Calculated properties

K₂O₆OsSb (space group Imma) was studied in DFT (r2SCAN), where its largest atomic magnetic moment equals 1.28 Bohr magnetons, its μ_0M_s equals 0.00 T and its lowest energy among non-FM spin configurations, referenced to FM equals -77 meV per magnetic atom.

Within DFT (r2SCAN), MgMn₃SrTe₅ (space group C222₁) is found to have a largest atomic magnetic moment of 4.46 Bohr magnetons, a μ_0M_s of 0.00 T and a lowest energy among non-FM spin configurations, referenced to FM of -77 meV per magnetic atom.